Simulation summary

Calculations on trichloro(cyclopentadienyl)hafnium adsorbed on a full inhibitor layer of acetic acid (bound by AcOH + OH* → C2H3O2* + H2O; 6.7 per nm²), less one molecule per cell, on a-HfO₂ with a surface OH coverage of 6.7 per nm² (1.19 nm² cell, gas at 10 Pa) with transition-state theory on rev-vdW-DF2//r²SCAN+rVV10 (remark: not checked against measurements; one patch of a glass that a learned potential made; with estimated vibrations) yield a log10 θ_eq of the intact molecule at 250 °C, neglecting reactions of -5.1.
With rev-vdW-DF2//r²SCAN+rVV10, we obtain for the reaction HfCl4 → HfCl3* + Cl* at a full inhibitor layer of FC6H4NH2 (bound by FC6H4NH2 → C6H5NF* + ½ H2; 2.7 per nm²), less one molecule per cell, on bare W(110) (1.48 nm² cell) (remark: not checked against measurements) an energy of the adsorbed products relative to the separated reactants of -2.86 eV.
Calculations on MoCl5 adsorbed on a full inhibitor layer of ethanethiol (bound by EtSH → C2H5S* + ½ H2; 5.0 per nm²) on TiN (100), bare (1.78 nm² cell, gas at 10 Pa) with transition-state theory on rev-vdW-DF2//r²SCAN+rVV10 (remark: not checked against measurements; its electronic state is in doubt; the adsorbed precursor is ionized, so this holds only at about one per cell; with estimated vibrations) yield a log10 θ_eq of the intact molecule at 400 °C, neglecting reactions of -8.1.
With transition-state theory on r²SCAN+rVV10, we obtain for the reaction Ru(cymene)(chd·H)* + H2 → Ru(chd·H)(H2)* + cymene on β-Si3N4(0001) with 6.0 OH and 6.0 NH per nm², carrying the product of O-H* + Ru(cymene)(chd) → O-Ru(cymene)(chd·H)* (1.50 nm² cell, gas at 10 Pa) (remark: not checked against measurements; a lower path may exist; from a constrained structure, not a true saddle; the slab has a lower form; with estimated vibrations) a log10 of the site-normalised net rate (s⁻¹) at 150 °C, parallel reactions not considered of -12.6, a log10 of the site-normalised net rate (s⁻¹) at 250 °C, parallel reactions not considered of -9.3, a log10 of the site-normalised net rate (s⁻¹) at 350 °C, parallel reactions not considered of -7.0 and a log10 of the site-normalised net rate (s⁻¹) at 450 °C, parallel reactions not considered of -5.3.
Calculations on the reaction Hf(MeCp)2Me(OMe) → Hf(MeCp)2Me* + OMe* (Hf(MeCp)2Me(OMe) = methoxo(methyl)bis(methylcyclopentadienyl)hafnium) on Ru(0001)-(2×2)-O (0.25 ML, hcp sites) (1.01 nm² cell) with optB88-vdW//r²SCAN+rVV10 (remark: not checked against measurements) yield an energy of the adsorbed products relative to the separated reactants of -1.70 eV.
With optB88-vdW//r²SCAN+rVV10, we obtain for the reaction [C2H3O2]* + Ru(tmm)(CO)3 → [C2H3O2]Ru(tmm)(CO)2* + CO (Ru(tmm)(CO)3 = tricarbonyl(trimethylenemethane)ruthenium) at a full inhibitor layer of acetic acid (bound by AcOH → C2H3O2* + ½ H2; 7.2 per nm²) on bare Pt(111) (1.67 nm² cell) (remark: not checked against measurements) an energy of the adsorbed products relative to the separated reactants of 0.93 eV and an overall reaction energy, separated reactants to separated products of 0.95 eV.
With transition-state theory on r²SCAN+rVV10, we obtain for methoxo(methyl)bis(methylcyclopentadienyl)hafnium adsorbed on bare C54-TiSi2(001) (1.57 nm² cell) (remark: not checked against measurements; a lower, reacted state exists; the slab has a lower form) an Arrhenius desorption activation energy of the intact molecule at 250 °C of 1.72 eV, a log10 A (s⁻¹), molecular desorption, 250 °C of 21.5, a common logarithm of k_des in s⁻¹ for the molecularly adsorbed species leaving intact at 150 °C of 1.0, a common logarithm of k_des in s⁻¹ for the molecularly adsorbed species leaving intact at 250 °C of 4.9, a common logarithm of k_des in s⁻¹ for the molecularly adsorbed species leaving intact at 350 °C of 7.6 and a common logarithm of k_des in s⁻¹ for the molecularly adsorbed species leaving intact at 450 °C of 9.5.
Calculations on the reaction Ru(tmm)(CO)3 → Ru(CO)3* + tmm* (Ru(tmm)(CO)3 = tricarbonyl(trimethylenemethane)ruthenium) at a full inhibitor layer of octylphosphonic acid (bound by OctPO3H2 → PC8H18O3* + ½ H2; 5.4 per nm²) on pristine Cu(111) (1.48 nm² cell) with rev-vdW-DF2//r²SCAN+rVV10 (remark: not checked against measurements; a structure isn't fully relaxed; a surface atom is drawn up, over an unknown barrier; from a constrained structure, not a true saddle; its electronic state is in doubt; the inhibitors move aside, over an unknown barrier) yield an apparent barrier (transition state vs. separated reactants) of 4.30 eV, an E_a from the adsorbed state of 4.58 eV and an increase in TS energy caused by the inhibitor, relative to the uninhibited surface, each at its best site of 4.31 eV.
With transition-state theory on r²SCAN+rVV10, we obtain for the reaction C2H3O2* + H2 → AcOH + H* at a full inhibitor layer of acetic acid (bound by AcOH + OH* → C2H3O2* + H2O; 3.4 per nm²) on a-WO₃ surface (4.1 OH nm⁻²) representing the native oxide of tungsten (1.46 nm² cell, gas at 10 Pa) (remark: this method missed its lab check on layers' densities and losses; from a constrained structure, not a true saddle; one patch of a glass that a learned potential made; the reference surface relaxed to a lower form; with estimated vibrations) an Arrhenius activation energy at 250 °C, relative to the adsorbed state of 1.00 eV, a log10 of the prefactor of the reaction from the adsorbed state in s⁻¹ at 250 °C of 11.7, a log10 of the first-order rate constant for reaction of the adsorbed species, in s⁻¹, at 250 °C of 2.0 and a decadic logarithm of the reaction probability per incident molecule at 250 °C of -10.5.
With rev-vdW-DF2//r²SCAN+rVV10, we obtain for the reaction O-H* + Ru(EtCp)2 → O-Ru(EtCp)* + EtCpH (Ru(EtCp)2 = bis(ethylcyclopentadienyl)ruthenium) at a full inhibitor layer of acetylacetone (enol) (bound by Hacac + OH* → C5H7O2* + H2O; 2.5 per nm²), less one molecule per cell, on model ruthenium native oxide, disordered RuO₂ on Ru(0001), OH density 3.8 per nm² (1.57 nm² cell) (remark: not checked against measurements; its electronic state is in doubt; one patch of a glass that a learned potential made) an energy of the adsorbed products relative to the separated reactants of 0.62 eV and an overall reaction energy, separated reactants to separated products of 0.97 eV.
Calculations on dicarbonyl(cyclopentadienyl)(ethyl)ruthenium adsorbed on a full inhibitor layer of bis(dimethylamino)dimethylsilane (bound by SiMe2(NMe2)2 + H* → SiC4H12N* + C2H7N; 2.1 per nm²), less one molecule per cell, on a-SiO₂ with a surface OH coverage of 4.1 per nm² (1.45 nm² cell, gas at 10 Pa) with transition-state theory on ωB97M-V//r²SCAN+rVV10 (remark: not checked against measurements; one patch of a glass that a learned potential made; the reference layer relaxed to a lower form; the slab has a lower form; with estimated vibrations) yield a log10 θ_eq of the intact molecule at 250 °C, neglecting reactions of -6.7.
Calculations on WOCl4 adsorbed on a full inhibitor layer of aniline (bound by aniline + OH* → C6H6N* + H2O; 4.5 per nm²) on a-Al₂O₃ with a surface OH coverage of 7.2 per nm² (1.11 nm² cell) with HSE06-D3(BJ)//r²SCAN+rVV10 (remark: not checked against measurements; its electronic state is in doubt; one patch of a glass that a learned potential made; the slab has a lower form) yield a molecular E_ads, negative for exothermic adsorption of -0.55 eV.